DFT results

Within MS-B86bl, intermetallic ZrZnInAl (Pmmm) is found to have a volume of 18 Å³ per atom.
rubidium lead phosphide (RbPbP) (P6_3mc) was studied in rSCAN (remark: doubtful: it includes the strain energy of another functional's geometry), where its formation energy equals -0.4 eV per atom.
Ca4Ti3O10 (I4/mmm) (at 5 GPa) was studied in HSE06, where its volume equals 11 Å³ per atom.
ordered Ge0.5Si0.5O2 (P-42_1m) (-0.8% biaxial strain in the (001) plane) was studied in PBEsol, where its hole mass (harmonic mean over directions) equals 1.252 m_e, its energy relative to the unstrained cell equals 1.748 meV/atom and its mean in-plane stress, positive in tension equals -3.761 GPa.
SbCl5 (P2_1/c) (at 3 GPa) was studied in rVV10 (remark: without LO-TO splitting), where its highest zone-center phonon equals 362 cm⁻¹.
ordered Ge0.75Si0.25 (P2_1/m) (-1% biaxial strain in the (001) plane) was studied in HSE06, where its computed band gap equals 0.5 eV.
alpha-Y2Si2O7 (P-1) (-0.5% uniaxial strain along [001]) was studied in PBEsol (remark: without LO-TO splitting), where its highest zone-center phonon equals 1018 cm⁻¹.
C6H3Cl3 (C2/c) (at 1 GPa) was studied in HSE06+D3, where its longest distance from H to its first shell of neighbours equals 1.081 Å and its change in volume equals -9.375 %.
A sheet of W2S3Te was studied in r²SCAN, where its electron effective mass equals 0.40 electron masses.
Mn2Zr2CGe2 (I4/mmm) was studied in SevenNet-l3i5 (machine-learned potential), where its formation energy equals -0.6 eV per atom.
Within PBEsol, Cu6In2BiSb (P-6m2) is found to have a volume of 18 Å³ per atom.
Within HSE06, AlGa4NSb4 (R3m) is found to have a computed band gap of 0.0 eV.